Computed values

When cubic perovskite CsPbCl3 (+1.6% biaxial strain in the (001) plane) is calculated with DFT (PBE), the calculated E_gap is 2.24 eV.
We ran DFT (PBEsol) on PtNi3Ge2Si2 in Pm (-1.5% biaxial strain in the (001) plane, other dimensions held) and found that its calculated E_gap is 0.00 eV.
When RbAlSiO4 in P6_3 (-3% uniaxial strain along [11-20]) is calculated with HSE06@PBE, the calculated E_gap is 6.33 eV.
When chalcopyrite CuInSe2 (-1% biaxial strain in the (001) plane) is calculated with DFT (PBE), the calculated E_gap is 0.00 eV. When unstrained CuInSe2 (chalcopyrite, I-42d) is measured, the band gap is 1.04 eV (300 K).